DFT results

| crystal | system | theory | remark | ΔE_seg (bulk Cu substitutional reference, negative = exothermic segregation) [eV] |
|---|---|---|---|---|
| V at the Σ11 (113)[1-10] symmetric tilt grain boundary of fcc Cu | substituting for Cu 2.2 Å from the boundary plane, one solute atom per 0.85 nm² | DFT (r2SCAN) | this method missed its lab check | -0.02 |